At the LDA level, C at the N position (C_{N}) (site 1 of 5) in rhombohedral B4GaN5 (#160) (20% C) shows a calculated gap between filled and empty levels of 0.000 eV.
According to revPBE+D3, Hg at the Ga position (Hg_{Ga}) (site 1 of 4) in triclinic Al4As3Ga4Sb5 (#1) (1 in 8) has a calculated gap between filled and empty levels of 0.000 eV.
According to HSE03, triclinic CuLiO4P (#2) has a calculated gap between filled and empty levels of 2.678 eV and a largest spin moment on one atom of 0.775 μB.
According to HSE06@PBE, a neutral vacancy on the Mo sublattice (V_{Mo}) (site 1 of 4) in monoclinic ordered MoSe0.75S1.25 (#8) (24-atom cell) has a calculated gap between filled and empty levels of 0.128 eV.
According to r2SCAN, a neutral Ge vacancy (next to 3 Ge and 1 Si) in Ge3Si11 (R3m) (42-atom cell) has a calculated gap between filled and empty levels of 0.000 eV.
At the PBE level, Sn at the In position (Sn_{In}) (site 3 of 4) in monoclinic As2GaIn4Sb3 (#8) (1 in 12) shows a calculated gap between filled and empty levels of 0.000 eV.
At the PBEsol level, Ga at the Mg position (Ga_{Mg}) in tetragonal MgTe (#139) (under +1.5% of biaxial strain in the (001) plane, 1 in 16) shows a calculated gap between filled and empty levels of 0.000 eV.
At the PBE level, a neutral vacancy on the Ge sublattice (V_{Ge}) (next to 4 Ge) in trigonal ordered Si0.5Ge0.5 (#156) (24-atom cell) shows a calculated gap between filled and empty levels of 0.000 eV.
According to HSE06@PBE, a neutral C vacancy (2-fold site) in rhombohedral B4C (R-3m) (30-atom cell) has a calculated gap between filled and empty levels of 1.219 eV.
At the mBJ level, a neutral vacancy on the Sn sublattice (V_{Sn}) in rhombohedral ordered Sn0.25Si0.75 (#160) (28-atom cell) shows a calculated gap between filled and empty levels of 0.000 eV.
At the PBE+D3(BJ) level, neutral Sb on the Al site (Sb_{Al}) (next to 3 As and 1 Sb) in triclinic Al2As3In4Sb3 (#1) (24-atom cell) shows a calculated gap between filled and empty levels of 0.000 eV.
At the PBE0@PBE level, neutral Hg on the Zn site (Hg_{Zn}) (site 1 of 4) in monoclinic ordered Hg0.2Zn0.8Te (#8) (30-atom cell) shows a calculated gap between filled and empty levels of 1.711 eV.
At the HSE06 level, a neutral vacancy on the Si sublattice (V_{Si}) in hexagonal BeSiZr (#194) (24-atom cell) (remark: doubtful: the moment doesn't fit the electron count, so bands are partly filled on this k-mesh) shows a calculated gap between filled and empty levels of 0.000 eV, a net spin moment of the cell of 0.749 μB and a largest spin moment on one atom of 0.057 μB.
At the RPBE level, rhombohedral Sb2Se3 (R-3m) (remark: doubtful: the k-points may have missed a band edge, or a crossing of bands) shows a calculated gap between filled and empty levels of 0.032 eV.
At the MS2 level, a neutral vacancy on the Mg sublattice (V_{Mg}) in cubic CoMg2O4 (#227) (28-atom cell) (remark: doubtful) shows a calculated gap between filled and empty levels of 0.000 eV.
According to PBE, In at the Cd position (In_{Cd}) in orthorhombic Cd2O4Sn (1 in 8) has a calculated gap between filled and empty levels of 0.000 eV.
According to PBEsol, Bi substituting for Te (3-fold site) in a sheet of GeSb2Se2Te2 (1 in 8) (remark: doubtful: the moment doesn't fit the electron count, so bands are partly filled on this k-mesh) has a calculated gap between filled and empty levels of 0.000 eV.
According to PBEsol, rhombohedral ordered PbS0.5Se0.5 (#166) has a calculated gap between filled and empty levels of 0.172 eV.
According to PBE+D3, rhombohedral BiSbSeTe2 (#160) has a calculated gap between filled and empty levels of 0.170 eV.
At the PBE0 level, N at the O position (N_{O}) (next to 2 Mg and 2 Ti) in orthorhombic MgO5TiZr (#38) (10% N) shows a calculated gap between filled and empty levels of 2.784 eV, a net spin moment of the cell of 1 μB and a largest spin moment on one atom of 0.556 μB.
According to PBEsol, a 2D sheet of Bi2GeS2Te2 has a calculated gap between filled and empty levels of 0.054 eV.
According to PBEsol, the neutral Sn self-interstitial (Sn_{i}) in trigonal ordered Sn0.0625Ge0.9375 (#156) (48-atom cell) has a calculated gap between filled and empty levels of 0.000 eV.
According to PBE, a neutral vacancy on the Si sublattice (V_{Si}) (site 3 of 3) in trigonal ordered Ge0.625Si0.375 (#156) (32-atom cell) has a calculated gap between filled and empty levels of 0.000 eV.
According to HSE06, a neutral vacancy on the Si sublattice (V_{Si}) in tetragonal C7Si (#111) (under +0.8% of biaxial strain in the (001) plane, 32-atom cell) has a calculated gap between filled and empty levels of 0.000 eV, a net spin moment of the cell of 2 μB and a largest spin moment on one atom of 0.285 μB.